Simulation summary

We ran r2SCAN on r2SCAN+rVV10 geometries on a surface W atom (bonded to O and 10 W; 1.2 Å below the surface's top heavy atom; one of 8 alike) of W(110), with half a layer of O in threefold hollows (2×1) and found that its Bader charge of W (ground state) is 0.38 e and its Bader charge of W (with the core hole, counting its charge) is -0.17 e.